At the r2SCAN+rVV10 level, MgTiO3 in P-1 shows a hole effective mass mh* harmonically averaged over directions of 2.814 m_e.
According to LDA, the (100) TiMoCu surface in P4/nmm, #129 (d_slab = 4.7 Å) has a density of electronic states g(E) within roughly 0.2 eV on either side of the Fermi level of 1.031 states/eV per atom.
According to HSE, the neutral Sc vacancy (VSc) in Sc2Ta3C4 in C2/m, #12 (27-atom supercell) has a density of electronic states g(E) within roughly 0.4 eV on either side of the Fermi level of 0.236 states/eV per atom.
At the HSE level, the (11-20) beta-niobium subcarbide surface in P-31m, #162 (d_slab = 8.1 Å) shows a density of electronic states g(E) within roughly 0.2 eV on either side of the Fermi level of 0.465 states/eV per atom.